DFT results

Q: What does RPBE on r²SCAN geometries give for the recoil ejection of H from the surface of HF/Si(100) at a coverage of 3.4 HF per nm² (starting from the clean p(2×2) buckled-dimer surface) (H atom 0.08 Å below the topmost atom, with 1 H-Si bond to the surface, recoil along the outward surface normal, 1.18 nm² cell, 0 K) (remark: the same calculation in r2SCAN missed its lab check on differences between elements' cohesive energies)?
A: The unrelaxed binding energy of H (cost of removal as a neutral atom, all atoms fixed) is 3.34 eV.